{"compound": "Mg0.75Zr0.25", "space_group": "P63/mmc", "system": "random-alloy phase", "method": "r2SCAN", "energy of formation [eV per atom]": 0.06}
{"compound": "anti-Ruddlesden–Popper As2Ba4O", "method": "r²SCAN+rVV10", "energy of formation [eV per atom]": -1.80}
{"compound": "IrMg0.75Al2.25", "space_group": "P63/mmc", "system": "random-alloy phase", "method": "r2SCAN", "energy of formation [eV per atom]": -0.70}
{"compound": "monoclinic Ga4O8Sn", "space_group": "C2/m", "method": "r2SCAN", "energy of formation [eV per atom]": -2.03}
{"compound": "ScRu0.5Mn1.5", "space_group": "P63/mmc", "system": "random alloy", "method": "r2SCAN", "energy of formation [eV per atom]": -0.25}
{"compound": "Li2C2O2N8·4H2O", "space_group": "P-1", "method": "r²SCAN+rVV10", "energy of formation [eV per atom]": -0.60}
{"compound": "MgMo2O7", "space_group": "P21/c", "method": "r2SCAN", "energy of formation [eV per atom]": -2.32}
{"compound": "Sc0.625Bi0.375VO4", "space_group": "I41/amd", "system": "random alloy", "method": "r2SCAN", "energy of formation [eV per atom]": -2.73}
{"compound": "Hf0.5Sc0.5N", "space_group": "Fm-3m", "system": "random-alloy phase", "method": "r2SCAN", "remark": "Its Hf was calculated without spin, though such an ion may have a moment. In our three tests the state with spin was the lower, so these values may be a wrong state's", "energy of formation [eV per atom]": -2.11}
{"compound": "Zr2Se0.25S0.75", "space_group": "Pnnm", "system": "random-alloy phase", "method": "r2SCAN", "energy of formation [eV per atom]": -1.20}
{"compound": "triclinic FOSe", "space_group": "P1", "method": "r²SCAN+rVV10", "energy of formation [eV per atom]": -1.02}
{"compound": "BaBiBS4", "space_group": "C2/m", "method": "r2SCAN", "energy of formation [eV per atom]": -1.11}
{"compound": "La4GeSe3", "space_group": "I4/mmm", "method": "r²SCAN+rVV10", "energy of formation [eV per atom]": -2.03}
{"compound": "monoclinic Cr3Te4", "space_group": "C2/m", "method": "r²SCAN+rVV10", "energy of formation [eV per atom]": -0.46}
{"compound": "tetragonal Cu2NbO8Sr2Y", "space_group": "P4/mmm", "method": "r2SCAN", "energy of formation [eV per atom]": -2.60}
{"compound": "rhombohedral Br2Pb2Se", "space_group": "R-3m", "method": "r²SCAN+rVV10", "energy of formation [eV per atom]": -0.87}